With PBEsol+DMFT, we obtain for N4Ta2VW (P3m1) ((0001)-plane biaxial strain: -3.6%, cell clamped out of plane) a highest long-lived on-site d-electron moment in the paramagnetic (PM) phase of 0.014 Bohr magnetons, a largest instantaneous d-electron local moment of 1.670 Bohr magnetons and a quasiparticle mass enhancement of 1.043.
With PBEsol+DMFT, we obtain for Sr2HfNiO6 (Fm-3m) a highest long-lived on-site d-electron moment in the paramagnetic (PM) phase of 0.000 Bohr magnetons and a largest instantaneous d-electron local moment of 1.169 Bohr magnetons.